Simulation summary

compound	symmetry	system	method	remark	result	experiment
Ge3Si2C	Imm2	(100) face, 7.3 Å slab	LDA	-	work function 4.98 eV	-
ordered Sn0.125Si0.375Ge0.5	Pm	neutral Ge vacancy (next to 2 Ge and 2 Sn), 32-atom supercell, referenced to the pure elements	PBE	doubtful	formation energy E_f 0.79 eV	-
silica (SiO2)	C222_1	-	PBE	-	theoretical bandgap 5.72 eV	SiO2 (phase not stated): band gap 9.1 eV (298 K)
SnGeSb2	I-42d	(110) surface, 5.7 Å film	PBEsol	-	average nearest-neighbor distance 2.731 Å; height difference between the highest and lowest nuclei in the film 3.726 Å; shortest interatomic distance 2.691 Å	-
KScHfSnO6	Pm	-	PBE	doubtful: the cell and its end members may not have kept one structure	energy relative to the composition-weighted average of KScSn2O6 and KScHf2O6 in their Pmm2 forms -2.718 meV atom⁻¹	-
ordered Hf0.6Zr0.4N	Immm	-	PBEsol	-	DOS within ~0.4 eV of E_F 0.301 states/eV per atom	-
ordered Sb2Se1.5Te1.5	Pm	atomically thin sheet, 3 ML	PBEsol+D3	doubtful	VBM depth below vacuum 5.06 eV	-
Ga4AlAs5	Cm	neutral As vacancy (site 2 of 5), 30-atom cell, from the pure elements	LDA	doubtful: it includes the strain energy of another functional's geometry	formation energy E_f 3.93 eV	-
L10 NiZn	P4/mmm	-	PBE	-	a 2.715 Å; lattice parameter c 3.283 Å	a = 2.751, c = 3.211 Å (tetragonal)
Ca4Sb2Se	P-6m2	(11-20) face, 5.0 Å slab	HSE06	-	theoretical bandgap 1.20 eV	-
ordered PbS0.6Te0.4	R-3m	(11-20) face, 8.6 Å slab	PBEsol	-	specific surface energy 0.34 J/m^2	-
NiPdMn2	I4/mmm	-	PBE	not the ground state; doubtful: it includes the strain energy of another functional's geometry	energy relative to the composition-weighted average of NiMn and PdMn in their Pm-3m forms 47.34 meV atom⁻¹	-
CrTi2ZrN4	P1	-	PBE	-	DOS within ~0.4 eV of E_F 0.318 states/eV per atom; spin polarization P close to the Fermi level -26.92 %; highest spin magnetic moment among all atomic sites 1.368 Bohr magnetons	-
CuAu-ordered In0.5Ga0.5Sb	-	neutral In vacancy, 32-atom supercell, referenced to the pure elements	PBE	-	formation energy E_f 2.15 eV	-
LiGaSSe	P3m1	-	MACE-MPA-0 (machine-learned potential)	-	bulk modulus B 55 GPa	-
ordered PdSe1.5S0.5	P2_1	I at the S position, 1 of 4 replaced	rev-vdW-DF2	-	DOS within ~0.4 eV of E_F 0.362 states/eV per atom	-
AlNO4	I-4	(100) surface, 6.9 Å film	PBE0@PBE	-	electron affinity χ 3.59 eV	-
VSi2	-	(0001) film, about 11 Å thick	r2SCAN	doubtful	DOS within ~0.2 eV of E_F 0.854 states/eV per atom	-
CrTiN2	P4/mmm	Mn substituting for Cr, 1 in 8	PBEsol	-	a 2.939 Å; lattice parameter c 4.134 Å; ⟨d_NN⟩ (dopant site, 6-fold coordination) 2.080 Å; volumetric strain based on volume per atom -0.092 %	-
ordered Mg0.5Cd0.5	P3m1	Li at the Mg position (site 2 of 3), dopant: Li, 16.7%	PBE	-	DOS within ~0.4 eV of E_F 0.347 states/eV per atom	-
ordered In0.6Al0.4P	Imm2	neutral Al vacancy, 30-atom supercell, referenced to the pure elements	PBEsol	-	formation energy E_f 4.85 eV	-
beta-TaNO	P2_1/c	(001) face, 5.2 Å slab	MACE-MPA-0 (machine-learned potential)	-	specific surface energy 1.23 J/m^2	-
NbWS2Se2	Cm	-	PBE+D3(BJ)	-	DOS within ~0.2 eV of E_F 0.489 states/eV per atom	-
ordered GaTe0.25Se0.5S0.25	P3m1	-	LDA	doubtful: it includes the strain energy of another functional's geometry	enthalpy of formation -0.48 eV/atom	-
ordered Sn0.125Ge0.125Si0.75O2	C2/m	-	rigid-ion Morse (force field)	-	bulk modulus B 293 GPa	-
InGa3N4	P63mc	neutral N interstitial, 48-atom cell	r2SCAN	-	max. displacement of host atoms 0.750 Å	-
bct silicon	I4/mmm	-	PBE	doubtful: the gap is so narrow that the bands may be inverted	m_e* 0.38 m_0	Si (phase not stated): electron mass 0.19 m_e (lowest value of the anisotropic mass)
HfSnSe4	C2/m	atomically thin sheet, 2 ML	PBE+D3(BJ)	-	cleavage energy E_cl 0.40 J/m^2	-
TiSi2-type titanium digermanide	-	(100) face, 5.0 Å slab	PBEsol	-	theoretical bandgap 0.00 eV	bulk TiGe2 (Fddd): band gap 0 eV (metallic, no gap)
Cs2IBr	P4/mmm	-	PBEsol	-	theoretical bandgap 4.00 eV	-
ordered In0.25Ga0.75S	P3m1	Ge at the Ga position (site 3 of 3), dopant: Ge, 16.7%	PBE+D3(BJ)	-	a 3.692 Å; lattice parameter c 15.50 Å; ⟨d_NN⟩ (dopant site, 4-fold coordination) 2.411 Å; volumetric strain based on volume per atom 1.351 %	-
HfSn2S6	-	atomically thin sheet	r2SCAN	-	electron affinity χ 5.77 eV	-